Crystal & Symmetry & System & observed & Theory & Result \\
\hline
Sr$_9$Y$_2$O$_{12}$ & Cmmm & - & - & r²SCAN+rVV10 & density 4.90 g/cm3; formation energy with respect to competing phases 53 meV per atom; E$_{coh}$ 5.81 eV/atom \\
ordered Ga$_{0.5}$Al$_{0.5}$As & I$\bar{4}$2d & temperature: 300 & Ga0.5Al0.5As (alloy, F-43m): thermal conductivity = 11 W/(m K) (alloy) & Boltzmann equation in PET-MAD, on a structure that the potential relaxed and DFT didn't & relative coherence contribution to the lattice thermal conductivity at 300 K (BTE, machine-learned potential) 0.70 %; 4ph share of the total scattering rate of heat-carrying phonons at 300 K (phonon BTE with an ML potential) 11.1 %; phonon mean free path at 50% cumulative lattice thermal conductivity at 300 K (BTE, machine-learning potential) 322.5 nm; lattice contribution to the a-axis thermal conductivity at 300 K (MLFF + BTE) 36.19 W/mK; bb component of the lattice thermal conductivity tensor at 300 K (BTE with MLIP force constants) 36.19 W/mK; phonon thermal conductivity along the c axis at 300 K from the BTE with an ML potential 34.83 W/mK \\
NiHf$_2$S$_4$ & Fd$\bar{3}$m & - & - & r²SCAN & formation energy from the elements -1.5 eV/atom \\
Ti$_2$PoO$_6$(010) surface & P$\bar{1}$ & - & - & r²SCAN & γ$_{surf}$ 0.8 J/m² \\
AgZn$_2$InTe$_4$ & I$\bar{4}$2m & wavelength: 248 & - & HSE06 & index of refraction at λ = 248 nm (HSE06) 3.03; birefringence at 248 nm from the HSE06 band structure 0.443 \\
BeGaAsTe(11$\bar{2}$0) surface & P3m1 & - & - & r²SCAN & γ$_{surf}$ 0.5 J/m² \\
LiScPtSi & F$\bar{4}$3m & - & - & r²SCAN & density 7.75 g/cm3; formation energy with respect to competing phases -19 meV per atom; E$_{coh}$ 4.97 eV/atom \\
In4AsP3 & Pmn21 & - & - & Boltzmann equation in r²SCAN+rVV10 & off-diagonal fraction κ$_{OD}$/κ$_L$ at 300 K (BTE, r2SCAN) 0.30 %; highest-to-lowest directional ratio of lattice thermal conductivity κ$_l$ at 300 K obtained by solving the BTE with r2SCAN force constants 1.11; r2SCAN BTE phonon thermal conductivity κ$_{ph}$ in the direction of poorest heat conduction at 300 K 34.71 W/mK; r2SCAN BTE mode-averaged phonon linewidth normalized by frequency at 300 K 0.61 %; average lattice thermal conductivity at 300 K (r2SCAN+rVV10) 36.8 W/mK \\